cubic tantalum ditelluride (TaTe₂) (Pa-3) / PBEsol / mean density of states in a window of roughly ±0.4 eV centred on EF: 1.189 states/eV per atom
trigonal Pd₆Si₂Ge (P3) / revTPSS / mean density of states in a window of roughly ±0.4 eV centred on EF: 0.203 states/eV per atom
hexagonal TiV₃S₄Se₄ (P-6m2) / PBE+D3(BJ) / mean density of states in a window of roughly ±0.4 eV centred on EF: 0.460 states/eV per atom / degree of spin polarisation around EF: -4.11 % / highest spin magnetic moment among all atomic sites: 0.823 Bohr magnetons
NbWS2Se2 (Pm), +1.5% uniaxial strain along [010], other dimensions held / PBE+D3(BJ) / mean density of states in a window of roughly ±0.4 eV centred on EF: 0.375 states/eV per atom / strain-induced change in total energy: 2.310 meV/atom / stress along the uniaxial loading direction (positive for tension): 2.732 GPa
monoclinic Al₅Co₄NbTi₂ (Pm), -0.75% biaxial strain in the (100) plane / r2SCAN / mean density of states in a window of roughly ±0.4 eV centred on EF: 0.712 states/eV per atom
AlB3N4 (P-6m2), at 6 GPa / r2SCAN / mean density of states in a window of roughly ±0.4 eV centred on EF: 0.156 states/eV per atom
trigonal ZrSi₅C₃Ge₃ (P3m1) / SCAN (remark: doubtful) / mean density of states in a window of roughly ±0.4 eV centred on EF: 0.335 states/eV per atom
V6PN2 (P-31m), P-31m order with 33% unlike pairs / MS2 / mean density of states in a window of roughly ±0.4 eV centred on EF: 0.714 states/eV per atom